{"compound": "CrGeO4", "space_group": "Cmmm", "method": "r²SCAN", "magnetic moment per atom [μ_B/atom]": 0.33}
{"compound": "MgPt3Ga3", "space_group": "R-3", "method": "r²SCAN", "magnetic moment per atom [μ_B/atom]": 0.00}
{"compound": "MgMo3S4", "space_group": "P-1", "method": "r2SCAN+rVV10", "magnetic moment per atom [μ_B/atom]": 0.00}
{"compound": "Sc2SiCl2", "space_group": "R-3m", "method": "r2SCAN+D4", "magnetic moment per atom [μ_B/atom]": 0.00}
{"compound": "YIn2Se4", "space_group": "R-3m", "method": "r2SCAN+rVV10", "magnetic moment per atom [μ_B/atom]": 0.00}
{"compound": "LaTe3 (lanthanum tritelluride)", "space_group": "Cmcm", "method": "r2SCAN+D4", "magnetic moment per atom [μ_B/atom]": 0.00}
{"compound": "Ca2InGe2", "space_group": "P4/mbm", "method": "r²SCAN", "magnetic moment per atom [μ_B/atom]": 0.00}
{"compound": "BaY2Si3O10", "space_group": "P2_1/m", "method": "PBE0", "magnetic moment per atom [μ_B/atom]": 0.00}
{"compound": "RbSn3As3", "space_group": "Pnma", "method": "r²SCAN", "magnetic moment per atom [μ_B/atom]": 0.00}
{"compound": "Cu2HgIn2", "space_group": "P4/mbm", "method": "r²SCAN", "magnetic moment per atom [μ_B/atom]": 0.00}
{"compound": "Sc3Pt2", "space_group": "I4/mmm", "method": "r2SCAN+rVV10", "magnetic moment per atom [μ_B/atom]": 0.29}
{"compound": "HfTaN", "space_group": "P-3m1", "method": "r²SCAN", "magnetic moment per atom [μ_B/atom]": 0.00}
{"compound": "BaNi5Ge3", "space_group": "Cmcm", "method": "r²SCAN", "magnetic moment per atom [μ_B/atom]": 0.00}
{"compound": "BaYZn3GaO7", "space_group": "P6_3mc", "method": "r²SCAN", "magnetic moment per atom [μ_B/atom]": 0.00}
{"compound": "Li3Sc5O8", "space_group": "R-3m", "method": "r²SCAN", "magnetic moment per atom [μ_B/atom]": 0.00}
{"compound": "GeMoO4", "space_group": "Cmmm", "method": "HSE", "magnetic moment per atom [μ_B/atom]": 0.00}